DFT results

When H loss from adsorbed NH₃ to give NH₂* and H* on the Al/Ni termination of NiAl(110) after preadsorption of 6.4 NH/nm² (slab cell with a surface area of 0.94 nm²) is calculated with optB88-vdW//rev-vdW-DF2 (remark: the same calculation in rev-vdW-DF2 missed its lab check on clean surfaces' barriers), the reverse activation barrier from the separately adsorbed products is 1.14 eV, the energy of the transition state relative to the gas-phase reactant is 0.33 eV and the energy of the transition state less that on the clean surface, both relative to the gas is 0.08 eV.